Calculated properties

crystal & case & functional & remark & result \\
\hline
Cl substituting for Si at the Σ11 (113)[1-10] symmetric tilt grain boundary in fluorite CoSi2 & one solute atom per 0.94 nm² & r2SCAN & not checked against measurements; may not be fully relaxed & segregation energy from a substitutional site in bulk CoSi2 (negative if bound) (most stable site) -1.25 eV \\
substitutional S on the Si site at the Si-terminated CoSi2(111)/β-Si3N4(0001) coincidence interface & substitution at the most open Si site, coverage one solute per 0.49 nm², 4 and 1 surface cells matched, relative rotation 0°, Si3N4 strained -1.2% and -1.2% & r2SCAN & not checked against measurements; an idealized interface, with no sites tried inside the Si3N4 & segregation energy from a substitutional site in bulk CoSi2 (negative if bound) -0.06 eV \\
P substituting for Co at the coincidence interface of Si-terminated CoSi2(111) with Ti(0001) & substituting on the most open Co site, one solute atom per 0.86 nm², matched at 7:12 surface cells, rotated by 10.9°, Ti strained by -2.2% and -2.2% & r2SCAN & not checked against measurements; an idealized interface, with no sites tried inside the Ti; the partner has distorted; the host has moments that may be an artifact; the interface was relaxed in a higher electronic state & segregation energy from a substitutional site in bulk CoSi2 (negative if bound) 0.05 eV \\
S substituting for Co at the coincidence interface of Si-terminated CoSi2(111) with bcc Ta(110) & one solute atom per 1.22 nm², matched at 5:8 surface cells, rotated by 24.7°, Ta strained by 0.5% and -1.5% & r2SCAN & not checked against measurements; an idealized interface, with no sites tried inside the Ta; the solute relaxes over 1 Å off that site & segregation energy from a substitutional site in bulk CoSi2 (negative if bound) (most stable site) -0.29 eV \\
Al substituting for Co at the coincidence interface of Si-terminated CoSi2(111) with N-terminated WC-type TaN(0001) & one solute atom per 0.86 nm², matched at 7:12 surface cells, rotated by 10.9°, TaN strained by -2.2% and -2.2% & RPBE & not checked against measurements; an idealized interface, with no sites tried inside the TaN; a lower structure may exist; the clean interface may be only metastable & segregation energy from a substitutional site in bulk CoSi2 (negative if bound) (most stable site) -2.13 eV \\
Co replacing Si at the coincidence interface between Si-terminated CoSi2(111) and Si-terminated 3C-SiC(111) & interface area per antisite atom 1.10 nm², commensurate at 9:13 surface cells, 13.9° twist, SiC strains 1.5% / 1.5% & r2SCAN & not checked against measurements; an idealized interface, with no sites tried inside the SiC & segregation energy from a substitutional site in bulk CoSi2 (negative if bound) (most stable site) -0.29 eV \\
C_Si substitutional defect at the coincidence-site-lattice interface of Si-terminated CoSi2(111) and Ru(0001) & substituting on the most compressed Si site, one solute atom per 0.86 nm², matched at 7:13 surface cells, rotated by 5.2°, Ru strained by 2% and 2% & r2SCAN & not checked against measurements; an idealized interface, with no sites tried inside the Ru & segregation energy from a substitutional site in bulk CoSi2 (negative if bound) -0.63 eV \\
Co substituting for Si at the coincidence interface of Si-terminated CoSi2(111) with N-terminated wurtzite AlN(000-1) & interface area per antisite atom 1.10 nm², commensurate at 9:13 surface cells, 13.9° twist, AlN strains 0.7% / 0.7% & PBEsol & not checked against measurements; an idealized interface, with no sites tried inside the AlN; the antisite atom relaxes over 1 Å off that site & segregation energy from a substitutional site in bulk CoSi2 (negative if bound) (most stable site) -0.69 eV \\